Calculated properties

monoclinic Ag$_2$GeTe$_3$ (space group #9) by DFT (r2SCAN) => mean atomic volume 31.3 A^3/atom
monoclinic Y$_6$CN$_2$ (space group #12) by DFT (r2SCAN) => mean atomic volume 21.6 A^3/atom